compound  symmetry  functional  result
triclinic Ga2Rh4Mg5  P-1, No. 2  r2SCAN meta-GGA  N_4d(EF) of Rh in states/(eV·Rh atom) 0.25; N_4s(EF) of Ga in states/(eV·Ga atom) 0.027; N_4p(EF) of Ga in states/(eV·Ga atom) 0.29
bcc cobalt metal  -  r2SCAN meta-GGA  N_3d(EF) of Co in states/(eV·Co atom) 0.83
tetragonal SnAg14Mg  P4/mmm, No. 123  r2SCAN meta-GGA  N_4d(EF) of Ag in states/(eV·Ag atom) 0.036; N_5s(EF) of Sn in states/(eV·Sn atom) 0.087; N_5p(EF) of Sn in states/(eV·Sn atom) 0.43
cubic Au4AgLa  F-43m, No. 216  r2SCAN meta-GGA  N_5d(EF) of La in states/(eV·La atom) 1.09; N_4f(EF) of La in states/(eV·La atom) 0.11; N_4d(EF) of Ag in states/(eV·Ag atom) 0.014; N_5d(EF) of Au in states/(eV·Au atom) 0.15
hexagonal Al3RuSc3Ge2  P-62m, No. 189  r2SCAN meta-GGA  N_3d(EF) of Sc in states/(eV·Sc atom) 0.40; N_4d(EF) of Ru in states/(eV·Ru atom) 0.19; N_3p(EF) of Al in states/(eV·Al atom) 0.10; N_4s(EF) of Ge in states/(eV·Ge atom) 0.004; N_4p(EF) of Ge in states/(eV·Ge atom) 0.077
Ba6BiSe2At3  C2/m  r2SCAN+rVV10  N_5d(EF) of Ba in states/(eV·Ba atom) 0.76; N_6s(EF) of Bi in states/(eV·Bi atom) 0.010; N_6p(EF) of Bi in states/(eV·Bi atom) 0.057; N_4p(EF) of Se in states/(eV·Se atom) 0.026; N_6p(EF) of At in states/(eV·At atom) 0.037
Li2PdH5  Cmcm  r2SCAN meta-GGA  N_4d(EF) of Pd in states/(eV·Pd atom) 0.094; N_1s(EF) of H in states/(eV·H atom) 0.035
La3Ni4As4  Immm  r2SCAN meta-GGA  N_5d(EF) of La in states/(eV·La atom) 0.51; N_4f(EF) of La in states/(eV·La atom) 0.054; N_3d(EF) of Ni in states/(eV·Ni atom) 0.51; N_4s(EF) of As in states/(eV·As atom) 0.011; N_4p(EF) of As in states/(eV·As atom) 0.19
hexagonal Fe6TiP4  P-6m2, No. 187  r2SCAN meta-GGA  N_3d(EF) of Ti in states/(eV·Ti atom) 0.32; N_3d(EF) of Fe in states/(eV·Fe atom) 0.32; N_3p(EF) of P in states/(eV·P atom) 0.044
Li2CeHfSe4  P2/m  r2SCAN meta-GGA  N_5d(EF) of Ce in states/(eV·Ce atom) 0.53; N_4f(EF) of Ce in states/(eV·Ce atom) 0.53; N_5d(EF) of Hf in states/(eV·Hf atom) 1.50; N_4p(EF) of Se in states/(eV·Se atom) 0.081
KTl2IrBr8  P2/m  r2SCAN+rVV10  N_6s(EF) of Tl in states/(eV·Tl atom) 0.86; N_6p(EF) of Tl in states/(eV·Tl atom) 0.011; N_5d(EF) of Ir in states/(eV·Ir atom) 0.75; N_4p(EF) of Br in states/(eV·Br atom) 0.44
tetragonal InZnPd2  P4/mmm, No. 123  r2SCAN meta-GGA  N_4d(EF) of Pd in states/(eV·Pd atom) 0.27; N_3d(EF) of Zn in states/(eV·Zn atom) 0.008; N_5s(EF) of In in states/(eV·In atom) 0.086; N_5p(EF) of In in states/(eV·In atom) 0.38